First-principles data

When Hf2CaO5 (space group #63) (ε_biax = +1.5% in the (001) plane) is calculated with HSE06@PBE, the calculated smallest direct gap is 6.327 eV.
When SnPbCl4 (space group #166) is calculated with rev-vdW-DF2, the calculated smallest direct gap is 2.653 eV.
When ordered MgSe0.25Te0.75 (space group #8) (+3% biaxial strain parallel to (001), zero out-of-plane strain) is calculated with mBJ, the calculated smallest direct gap is 2.849 eV.
We ran r²SCAN on AlGa2P3 (space group P3m1) (on the lattice of AlGa2As3) and found that its calculated smallest direct gap is 1.594 eV.
When unstrained AlP (F-43m) is measured, the smallest direct gap is 3.6 eV (298 K, at zone centre). When zinc blende AlP (ε_biax = +0.75% in the (001) plane) is calculated with r²SCAN, the calculated smallest direct gap is 3.775 eV.
When Ba3Pb3Nb4S16 (space group C2/m) is calculated with HSE06@PBE, the calculated smallest direct gap is 2.631 eV.
We ran PBE0@PBE on NbTaLi2O6 (space group #148) and found that its calculated smallest direct gap is 5.500 eV.
When ZnMg2O3 (space group #164) (ε_biax = +1% in the (0001) plane) is calculated with GGA-PBEsol, the calculated smallest direct gap is 2.275 eV.
When Zn2CdMg3Se6 (space group #156) (under +2.25% shear between [1-100] and [0001]) is calculated with HSE06@PBE, the calculated smallest direct gap is 2.049 eV.
When CdZnS2 (space group P3m1) is calculated with GGA-PBE, the calculated smallest direct gap is 1.312 eV.
We ran HSE06@PBE on a freestanding sheet of PtS2 (both in-plane lattice constants changed by +1.2%) and found that its calculated smallest direct gap is 2.610 eV.
We ran rev-vdW-DF2 on GaAgCl2Br2 (space group #12) and found that its calculated smallest direct gap is 1.306 eV.